formula	space group	system	functional	remark	result
Ir substituting for one Ta atom at a depth of 4.0 Å in Al-terminated Al₃Ta(110)	-	-	RPBE on rescaled rev-vdW-DF2 geometries	the same calculation in rev-vdW-DF2 missed its lab check on pure metals	substitutional formation energy E_form (Ir supplied by solid iridium, Ta removed to solid tantalum) -0.18 eV
NaCl-type AlN with 12.5% Li and 25% Si substitution on the cation sublattice	-	stress-free, one quasi-random Al30Si12Li6N48 cell	HSE06 on r²SCAN+rVV10 geometries	this method missed its lab check	computed bandgap energy (counting any defect levels) 4.39 eV
amorphous SiOₓ with x = 1.75 (modelled as Si40O70)	-	one H2O molecule, at one cell's bottleneck, in a ring of 10 Si and 9 O atoms, centred 2.03 Å from the nearest atom of the undisturbed glass, closest contact H to O 1.68 Å	rev-vdW-DF2 on r²SCAN+rVV10 geometries	not checked against measurements; the glass is a bond-switching model	activation energy for permeation, from the gas phase to the top of the easiest path through the glass 0.43 eV; diffusion energy barrier ΔE_diff (top of the easiest pathway through the glass, with the lowest-energy site as zero) 0.86 eV
P6₃mc phase of InN with 1.39% of its indium atoms replaced by carbon (4.5×10²⁰ cm⁻³)	-	periodic array of neutral dopants, at the undoped r2SCAN lattice, site symmetry m, no spin-orbit coupling	TASK on r²SCAN geometries	not checked against measurements	free-electron density normalized to the dopant density (n/N_dop) 1
gaseous Ru(C2H5)(acac)2I(CO)	-	acac: acetylacetonate	ωB97X-D3(BJ)	-	dipole moment 5.46 D
hydroxylated (101) face of α-cristobalite SiO₂ with 4.9 OH nm⁻² present as single silanols	-	band of the antisymmetric deformation of CH3 bonded to O (6 modes per cell) at the reacting site before the step O-Hf(OMe)3* → O-HfH(OMe)2* + H2C=O (earlier: Hf(OMe)4 monomer binds at O-H and loses OMe as MeOH), 1.6 nm² cell	r²SCAN+rVV10	such values missed their lab check in r2SCAN+rVV10	lower end of the band's harmonic frequency range 1485 cm⁻¹; harmonic vibrational frequency of the band's highest mode 1490 cm⁻¹
bare β-Si3N4(0001)	-	surface N atom (bonded to H and 2 Si; 0.4 Å below the adsorbate-free surface's top heavy atom; one of 3 alike) beside reacted SiMe4 (split into C4H9Si (on Si) and 3 × H (on N)), coverage 0.67 per nm²	r²SCAN ΔSCF on r²SCAN+rVV10 geometries	its lab check passed, but had no case like this; the surface is metastable, as it has a lower form; other products may be lower	EB(N 1s) (adsorbate-free surface E_vac = 0, calibrated to one experimental line) 403.19 eV; XPS chemical shift of N 1s from the substrate component 0.55 eV; initial-state N 1s chemical shift referenced to the substrate signal 0.01 eV; final-state component of the N 1s CLS (referenced to the substrate line) 0.54 eV
initial complex of PtF₆ with BCl₃ on the gas-phase ligand-exchange pathway to PtClF₅ + BCl₂F	-	triplet	PW6B95-D3(BJ)//ωB97X-D3(BJ)	not checked against measurements; strong spin-orbit coupling is left out	H_rel (298 K, separated reactants as zero) -111.5 kJ mol⁻¹
amorphous gallium-zinc oxide (2:1 Ga:Zn)	-	Zn atom (bonded to 4 O; to 5 O without the defect; 2.87 Å from the defect) at an O vacancy holding one H (charge +1; as H on metal; the missing O was bonded to 2 Ga and 1 Zn; nearest metals Ga at 1.7 Å, Zn at 2.0 Å, Ga at 2.5 Å, Zn at 2.9 Å and Ga at 3.1 Å)	r²SCAN	not checked against measurements; a learned potential made the glass; includes a lasting rearrangement of the glass; without the cell's charged background, about 0.2 eV higher per unit of positive charge; with the core hole its sign may differ	Zn 1s XPS binding energy shift (initial-state approximation) referenced to the mean of all Zn sites in the defect-free film 0.07 eV; initial-state Zn 1s core-level binding energy shift relative to the same atom in the defect-free structure 0.20 eV
atomic H adsorbed on Co/Si-terminated CoSi(100) precovered with 3.4 CO per nm²	-	1.17 nm² cell	RPBE//rev-vdW-DF2	the same calculation in rev-vdW-DF2 missed its lab check on clean surfaces	formation energy referenced to gas-phase H₂ -0.10 eV; change in E_ads with respect to the pristine surface (positive = less strongly bound) 0.02 eV
the gas-phase ligand exchange AlH(CH3CH(CH3)O)(CH3) + AlH3 → AlH2(CH3CH(CH3)O) + AlH2(CH3)	-	-	ωB97M-V//ωB97X-D3(BJ)	not checked against measurements	heat of reaction ΔH at 298 K 3.0 kJ mol⁻¹; ΔGr at 1 bar and 100 °C -5.5 kJ mol⁻¹; ΔGr at 1 bar and 200 °C -8.3 kJ mol⁻¹; ΔGr at 1 bar and 300 °C -11.1 kJ mol⁻¹; ΔGr at 1 bar and 400 °C -14.0 kJ mol⁻¹
hydroxylated anatase TiO2(001), with 4.7 terminal OH per nm²	-	surface O atom (bonded to Ti, and to Al of the adsorbate; 0.1 Å below the adsorbate-free surface's top heavy atom) beside the adsorbed product of the step O-H* + AlMe2(OiPr) → O-AlMe(OiPr)* + CH4, coverage 0.78 per nm²	PBEsol ΔSCF on r²SCAN+rVV10 geometries	its lab check passed, but had no case like this; the real surface's full reconstruction is left out; the product may have lower forms	EB(O 1s) (adsorbate-free surface E_vac = 0, calibrated to one experimental line) 535.58 eV; XPS chemical shift of O 1s from the substrate component -0.11 eV
elemental silicon	Fd3̄m	ordered alloy with Se substituting for 1 of 16 Si atoms, neutral Si15Se cell of symmetry R3m, in shear on (111) along [11-2], other stresses relaxed	r²SCAN	the structure may change to another form before the highest stress; the cell distorts with no load, and only one orientation of that was followed; a metastable form, as the cell has a lower one with no load	strain normal to the shear plane at 33.2% shear strain -0.9 %; strain normal to the shear plane at 36.8% shear strain -1.3 %; strain normal to the shear plane at 37.6% shear strain -1.3 %; strain normal to the shear plane at 38.5% shear strain -1.4 %; strain normal to the shear plane at 39.4% shear strain -1.5 %; strain normal to the shear plane at 40.2% shear strain -1.6 %
LiF(100)	-	ligand transfer F* + Hhfac → hfac* + HF, which hands hfac to a top Li atom (originally bonded to 5 F), 1.18 nm² cell	HSE06-D3(BJ)//r²SCAN+rVV10	r2SCAN+rVV10 missed its lab check on barriers; a higher saddle may lie on the way; a lower path may exist; no saddle was found; the barrier may be largely the molecule's release from another site; the product has a lower form	overall activation barrier including product desorption (maximum energy increase from any state to a subsequent one) 1.75 eV
zinc-blende GaAs	F-43m	As on Ga's site next to Zn on Ga's site, charge +1, atom: As with 4 As at 2.47 to 2.49 Å, part of the defect	r²SCAN	-	As Bader charge q (ground state) 0.07 e; Δq_Bader(As) relative to the pristine bulk 0.74 e
diamond (carbon)	-	substitutional Al dopant paired with a substitutional Be dopant (Al_C–Be_C), charge +1, spin 1, about C3v symmetry, nucleus: C with 4 C at 1.52 to 1.55 Å, 1.52 Å from the atom with the most spin, mean of 6 alike	PBEsol on HSE06 geometries	-	¹³C Fermi contact term a -1.64 MHz; anisotropic ¹³C HFC A_aniso (A∥ = A_iso + 2A_aniso) 1.61 MHz; net spin within the atom's Voronoi cell 0.022 electrons
ZrCl4 adsorbed on bare α-Al2O3(1-102)	-	coverage 0.82 per nm², intact	rev-vdW-DF2//r²SCAN+rVV10	not checked against measurements	adsorption energy E_ads (negative = exothermic) -3.21 eV
non-crystalline In–Ga–Zn oxide with [In]:[Ga]:[Zn] = 2:1:2	-	Ga atom (bonded to 4 O at 1.82 to 1.88 Å) (the lower in coupling of 2 such), defect-free, quenched sample 5	HSE06 on r²SCAN geometries	such values missed their lab check; a learned potential made the glass	gallium-71 quadrupolar coupling C_Q 16.2 MHz
unmodified ZrO₂(001) in the monoclinic phase	-	ordered monolayer of the alcohol C8H18O (R-OH → RO* + H*, R = octyl, H* on a surface anion)	optB88-vdW on rev-vdW-DF2 geometries	this kind of calculation missed its lab check	surface density that minimises the energy per molecule, of the two values 2.48 and 3.73 3.73 molecules/nm²
diamond-cubic Ge	Fd-3m	Si on Ge's site next to interstitial Li, at the measured lattice, charge +1	r²SCAN	-	mean QTAIM charge q(Ge) of 2 atoms 2.0 Å from the centre of the defect -0.21 e; mean QTAIM charge q(Ge) of 4 atoms 3.2 Å from the centre of the defect -0.07 e; mean QTAIM charge q(Ge) of 2 atoms 3.4 Å from the centre of the defect -0.07 e; mean QTAIM charge q(Ge) of 2 atoms 3.5 Å from the centre of the defect -0.14 e; Bader effective charge of an individual Ge atom at a distance of 4.3 Å from the defect center -0.07 e; mean QTAIM charge q(Ge) of 3 atoms 5.1 Å from the centre of the defect 0.01 e
antipolar o-HfO₂ (210) film (Pbca, freestanding, 8 cation layers thick)	-	indexed on a 10.0 × 5.2 × 5.0 Å cell, with 6 H2O taken up on each face per 73 Å² cell	r²SCAN+rVV10	not checked against measurements	mean d(M–OH) for surface OH bonded to 3 cations 2.25 Å; average Bader charge on surface OH groups coordinated to 3 metal atoms -0.68 e; mean metal–ligand bond length of surface H₂O species attached to 1 metal centre 2.20 Å; mean Bader charge of surface μ_1-H₂O -0.01 e
wurtzite Zn₀.₆₇Mg₀.₃₃O(0001) film sandwiched between Zr-terminated ZrN(111) electrodes under short-circuit conditions	-	8 cation planes thick, ordered alloy with zigzag chains of the rarer cation, rock-salt ZrN strained to fit the film, single domain	PBEsol on r²SCAN+rVV10 geometries	not checked against measurements; an interface reacted; carriers spilled into the film in r2SCAN+rVV10, so barriers and fields reflect a pinned band edge, not the interface	E⊥ in the film (normal to the film plane, negative if opposing P) -3.4 MV/cm
barium zirconium oxide	Pm3̄m	cubic perovskite structure, in tension along [111], other stresses relaxed	r²SCAN	past the first instability in r2SCAN	ΔV/V0 at 22.5% tensile strain 11.2 %; ΔV/V0 at 25% tensile strain 12.7 %; ΔV/V0 at 27.5% tensile strain 14.1 %; ΔV/V0 at 30% tensile strain 15.7 %; ΔV/V0 at 32.5% tensile strain 17.2 %; ΔV/V0 at 35% tensile strain 18.9 %
InAlP2 (P-4m2) with S on 3.12% of the P sites (6.8×10²⁰ cm⁻³)	-	ordered alloy, periodic array of neutral dopants, at the undoped r2SCAN lattice, no spin-orbit coupling	TASK on r²SCAN geometries	not checked against measurements; the band is ill-defined at some k-points	relative band velocity at EF (doped/undoped, with the dopant-array band-folding correction) 1.03; spectral weight retained by the unfolded band at EF 89 %; fraction of the band's weight on sulfur at the Fermi surface 3.7 %; host band weight on the substitution site before doping (at the Fermi surface) 1.3 %
vitreous InGaZnO₄	-	reaction In-O + H2 → In-H + H-O of one molecule with one In-O bond, at one 2.26 Å bond picked as typical, with the attacked In bonded to 6 O, and the leaving O to 2 Zn and 2 In at angles of 90°, 99° and 132° to the bond, in the product	r²SCAN+rVV10	a learned potential made the glass; other bonds change too; reducing the cations instead may be far more favourable	Bader atomic charge Q of the attacked indium centre 1.79 e; q_Bader(leaving O) -1.30 e; Bader charge q of the attacking H from the incoming molecule -0.39 e; AIM charge on the hydrogen atom being transferred 0.62 e
reaction of SiH₂I₂ with HBr to form SiHBrI₂ and H₂ in the gas phase	-	-	ωB97M-V//ωB97X-D3(BJ)	this method missed its lab check on activation energies	enthalpy of activation at 298 K (singlet pathway, from separated reactants) 154.8 kJ mol⁻¹
reaction of NiCl₂ with H₂O₂ to form Ni(OOH)Cl and HCl in the gas phase	-	-	CCSD(T)//ωB97X-D3(BJ)	the same calculation in ωB97M-V missed its lab check on transition metals' reaction enthalpies; a large T1 diagnostic	heat of reaction ΔH at 298 K 36.4 kJ mol⁻¹
reaction Rh(EtCp)(cod)* → Rh(cod)* + (EtCp)* on Rh(100)	-	cod: 1,5-cyclooctadiene	optB88-vdW//rev-vdW-DF2	the same calculation in rev-vdW-DF2 missed its lab check; an adsorbed state has a lower form, perhaps behind a barrier; only an estimate, as no saddle converged	forward activation barrier from the adsorbed reactant 0.36 eV
Si dangling bond (three C back bonds) near the interface of SiO₂ with the polar faces of 4H-SiC	-	0.8 Å into the 4H-SiC from interface 1, the Si face, (0001), of 4H-SiC against SiO2, total charge 0, reaction: among the atoms of Si-H + H2S, a step that breaks Si-H and S-H and forms Si-H, Si-S and O-H	HISS	one path at one site in one model; a more direct path may be much lower; not checked against measurements	ΔETS relative to a lone neutral passivated DB and H₂S gas 2.50 eV
Sn at the (11-24)[1-100] symmetric tilt grain boundary in hcp Ru	-	one solute atom per 0.65 nm²	r²SCAN	this method missed its lab check	energy change on moving the solute from a substitutional site in bulk Ru to the most stable segregation site -1.13 eV
reaction [Ce(H₂O)₈]³⁺ + CHO₂⁻ ⇌ [Ce(CHO₂)(H₂O)₇]²⁺ + H₂O in aqueous solution	-	ligand, in any protonation state: formate	ωB97M-V/SMD//B3LYP-D4 with 12 explicit outer waters	this method missed its lab check; the method's mean absolute error on like measurements is 2.5 log units	decadic logarithm of the complexation constant at 25 °C 2.3; ΔG°_rxn(25 °C) -13.2 kJ mol⁻¹
Si–O bond cleavage by HF in the low-k organosilicate cluster model Si(CH₃)(OH)₂-OSiH₃ in aqueous solution	-	2 further explicit waters, etchant at 1 mol/L, associative path	PBE0-D3(BJ)/SMD//B3LYP-D4	this method missed its lab check	ΔG(separated reactants → reactant complex) at 25 °C 15.3 kJ mol⁻¹; Gibbs free energy of the first transition state (Si-F bond formation and 2 H transfers) relative to the separated reactants at 25 °C 69.1 kJ mol⁻¹; relative Gibbs energy of intermediate 1 (adduct, 25 °C, separated reactants = 0) 66.0 kJ mol⁻¹; ΔG(separated reactants → TS2) at 25 °C with 2 H transfers in TS2 65.5 kJ mol⁻¹; ΔG(separated reactants → adduct Int2) at 25 °C 48.9 kJ mol⁻¹; Gibbs free energy of the product complex relative to the separated reactants at 25 °C 9.6 kJ mol⁻¹